DFT results

| Compound | System | Theory | Remark | Result |
|---|---|---|---|---|
| GaAs (110) surface, bare before adsorption, with 11.8 × 10¹⁴ Br atoms/cm² adsorbed | reaction 1/2 Br2(g) → Br(surface), 1.35 nm² supercell | r2SCAN+rVV10 | this method missed its lab check on metals; a rebuilt layer, which a real surface needn't reach | mean reaction energy (from zero up to this coverage) -1.39 eV; mean reaction energy (from 8.9 per nm² up to this coverage) -1.01 eV |
| initially bare NbN(100) after substitution of 7.7 N/nm² by O | reaction N(surface) + H2O(g) + 1/2 H2(g) → O(surface) + NH3(g), 0.78 nm² supercell | RPBE//r2SCAN+rVV10 | not checked against measurements; a rebuilt layer, which a real surface needn't reach | mean reaction energy (from zero up to this coverage) -0.53 eV; mean reaction energy (from 5.2 per nm² up to this coverage) -0.54 eV |
| Br-substituted H/4H-SiC(000$\bar{1}$) (one H atop each outermost C, 6.1 H per nm² replaced) | reaction H(surface) + HBr(g) → Br(surface) + H2(g), 0.98 nm² supercell | HSE06//r2SCAN+rVV10 | r2SCAN+rVV10 missed its lab check on metals; on the hexagonally stacked one of this polytype's two terraces | mean reaction energy (from zero up to this coverage) 1.12 eV; mean reaction energy (from 3.1 per nm² up to this coverage) 1.43 eV |
| I-adsorbed Ru(10$\bar{1}$0) (θ = 1.1 I/nm², initially adsorbate-free surface) | reaction HI(g) → I(surface) + 1/2 H2(g), 0.92 nm² supercell | RPBE//r2SCAN+rVV10 | r2SCAN+rVV10 missed its lab check; r2SCAN+rVV10's magnetism here may be an artefact | mean reaction energy (from zero up to this coverage) -1.87 eV |